Simulation summary

4H-CSi (P63mc, hexagonal), Mg-O pair (Mg_Si–O_C), 4H polytype, charge +1, spin 1/2, on the hexagonal site of C and the quasi-cubic site of Si, about C1 symmetry, nucleus: C with 4 Si at 1.88 to 1.90 Å, 2.89 Å from the atom with the most spin, the higher in isotropic coupling's size of 2 such by DD-PBE0 on HSE06 geometries → ¹³C isotropic hyperfine parameter a_iso 12.1 MHz, anisotropic ¹³C HFC A_aniso (A∥ = A_iso + 2A_aniso) 6.61 MHz, Voronoi spin population of the atom 0.059 electrons